Calculated properties

According to r²SCAN, tetragonal LiZnP (lithium zinc phosphide) in P-4m2, no. 115 has a total magnetic moment per atom of 0.00 Bohr magnetons per atom.
At the PBEsol against the same mixture level, trigonal In2ZnPd3 in P-3m1, no. 164 (compare: mixture) shows a PBEsol energy relative to the mixture of competing phases of 23 meV/atom.